| crystal | space group | system | functional | remark | result |
|---|---|---|---|---|---|
| tetragonal Mg₂Cd₃Se₅ | I4̄m2 | Bi substituting for Se (BiSe) (site 1 of 3), site fraction 1/25 | r²SCAN | - | calculated widest gap near the Fermi level 0.977 eV; calculated gap between filled and empty levels 0.000 eV |
| tetragonal Mg₃Sc₁₂Zr | P4/mmm | Cd substituting for Sc (CdSc) (site 2 of 5), site fraction 1/24 | HSE06 | doubtful: it includes the strain energy of another functional's geometry | substitution energy 0.13 eV |
| rhombohedral CaPd₄In₂Sn | R3̄m | - | HSE06 | - | density of states within about 0.4 eV of the Fermi level 0.279 states/eV per atom |
| triclinic Mg₂Al₄Ti₂SO₁₁ | P1 | two solute atoms near each other | BEEF-vdW | doubtful: the cells may differ in a second way, such as a distortion that only some of them made, so their differences needn't come from the stated change | calculated widest gap near the Fermi level 1.974 eV; calculated gap between filled and empty levels 1.974 eV |